Calculated properties

AM05 gives a neutral Ta antisite on the W site (next to 8 Ta) in W5Ta7 (Cmmm) (24-atom supercell) a DOS within ~0.4 eV of EF of 0.874 states/eV per atom.